Calculations on interstitial Au (Au$_\text{i}$) in 3C-carborundum (charge +1, no free-carrier scattering) with r2SCAN + T-matrix and Boltzmann transport (remark: this method missed its lab check on dopants that give free carriers; the defect's scattering is probably a little low; rough, as it's largely extrapolated to long waves) yield a 300 K lattice thermal conductivity at a defect density of 1E21 cm-3 of 32.2 W/mK.